[r²SCAN] UPdGa (space group #157): density of states within about 0.4 eV of the Fermi level = 1.047 states/eV per atom, spin polarisation near the Fermi level = 53.12 %, largest spin moment on one atom = 2.361 μB
[HSE] beta-KP2BiSe6, Bi_Se^{×} center (site 5 of 6), 40-atom cell: mean outward shift of the defect site's first shell of neighbours = -0.010 Å, largest shift of a host atom = 0.577 Å
[MS2] Nb3Sb (space group #223): density of states within about 0.4 eV of the Fermi level = 0.714 states/eV per atom
[BEEF-vdW] Ag2Al (space group #15), (100) slab, 14.2 Å film: work function = 4.4 eV
[BEEF-vdW] Zr5TiZn6 (space group #65), (010) slab, 20.7 Å film: density of states within about 0.2 eV of the Fermi level = 0.606 states/eV per atom
[SevenNet-0 (machine-learned potential)] Mn2CoNi5 (space group #123), V_Mn^{×} center (next to 12 Ni), 32-atom cell, from the pure elements: formation energy = 1.6 eV
[rev-vdW-DF2] LaScNi2Sn2 (space group #12), C_i^{×} center, 24-atom cell, from the pure elements (remark: doubtful: it includes the strain energy of another functional's geometry): formation energy = 1.5 eV
[PET-OMAD-S (machine-learned potential)] Sc6SbAs3S2 (space group #2), Ga_Sc center (next to 3 As, 2 S and 1 Sb), 1 in 18: substitution energy = 3.3 eV
[HSE] MgIrCuAl (space group F-43m), neutral Al vacancy, 32-atom cell (remark: doubtful): density of states within about 0.4 eV of the Fermi level = 0.230 states/eV per atom
[r²SCAN+SOC] Zr2PtGe (space group P21/m), (010) surface, 3.9 Å film: density of states within about 0.2 eV of the Fermi level = 0.962 states/eV per atom
[GGA-PBEsol] PtCu4Ga (space group #164), (10-10) slab, 3.6 Å film: surface energy = 1.6 J/m²
[GGA-PBEsol] YCo4Sn2Ge4 (space group #121), (001) slab, 4.2 Å film: work function = 4.9 eV
[optPBE-vdW] Co3NiB4 (space group #6): formation energy = -0.3 eV per atom
[HSE] Ta3Co5 (space group #65): calculated band gap = 0.0 eV
[PET-OMat-S (machine-learned potential)] CaCuPtGe2 (space group #119), Sr_Ca center, 1 in 5: substitution energy = 0.0 eV
[GGA-PBEsol] Y3CoAl3Sn2 (space group P31m), neutral Co-on-Y antisite, 27-atom cell: largest shift of a host atom = 0.171 Å
[GGA-PBEsol] Ba5V5O14 (space group #164), Bi_V center (site 2 of 3), 1 in 5: density of states within about 0.4 eV of the Fermi level = 0.301 states/eV per atom, spin polarisation near the Fermi level = 50.58 %, net spin moment of the cell = 1.014 μB, largest spin moment on one atom = 0.879 μB
[GGA-PBEsol] BaRhTeO6 (space group #149): elastic constant C13 = 56.77 GPa, elastic constant C33 = 113.6 GPa, elastic constant C44 = 33.39 GPa, largest spin moment on one atom = 0.514 μB, Poisson's ratio (Hill average) = 0.338, longitudinal speed of sound in a polycrystal = 5.072 km/s
[r²SCAN] FeBiO4 (space group #109), (110) slab, 7.3 Å film: mean distance to the nearest neighbour = 1.881 Å, distance between the film's outermost nuclei = 6.604 Å, shortest distance between two atoms = 1.739 Å
[r²SCAN+D3(BJ)] Y2Rh2Zn (space group Immm), (010) surface, 11.6 Å film: work function = 3.4 eV
[PET-OMat-S (machine-learned potential)] wurtz-kesterite Li2ZnGeSe4, Na_Li center (site 1 of 2), 1 in 8: substitution energy = 0.3 eV
[r²SCAN+D3(BJ)-ATM] CaIrO4 (space group P21/c), Os substituting for Ir, 1 in 4: density of states within about 0.4 eV of the Fermi level = 0.387 states/eV per atom, spin polarisation near the Fermi level = 41.94 %, net spin moment of the cell = 5.008 μB, largest spin moment on one atom = 0.625 μB
[GGA-PBEsol] VCr (space group #65): volume = 12 Å³ per atom
[HSE] orthorhombic BaTiO3, V_O^{×} center (next to 2 Ti), 30-atom cell: calculated widest gap near the Fermi level = 2.307 eV, calculated gap between filled and empty levels = 0.000 eV, net spin moment of the cell = 2 μB, largest spin moment on one atom = 0.370 μB; vs measured: undoped BaTiO3 (perovskite, P4mm): band gap 3.3 eV (approximate)
[GAM] Pb4SnSe5 (space group #71) (remark: doubtful: the gap is so narrow that the bands may be inverted): electron effective mass = 0.12 electron masses
[SevenNet-l3i5 (machine-learned potential)] Zr4VCN4 (space group #107) (remark: without LO-TO splitting): highest zone-center phonon = 652 cm⁻¹
[r²SCAN] CrIr2Pd (space group #166), (11-20) slab, 8.0 Å film: surface energy = 2.6 J/m²
[vdW-DF3-opt1] PdAu3Cu2In3 (space group #189), (10-10) slab, 6.6 Å film: work function = 4.9 eV
[r²SCAN] kesterite Cu2ZnGeS4 (space group I-4), P substituting for Zn, 1 in 5: net spin moment of the cell = 1 μB, largest spin moment on one atom = 0.287 μB
[GGA-PBEsol] Pd5AgSn3 (space group #193): density of states within about 0.4 eV of the Fermi level = 0.346 states/eV per atom
[EAM (force field)] Pd3Ag (space group P63/mmc), (0001) surface, 9.1 Å film: surface energy = 1.4 J/m²
[MACE-MPA-0 (machine-learned potential)] Pt2Pd3Zn2 (space group C2/m), (100) surface, 8.7 Å film: surface energy = 1.5 J/m²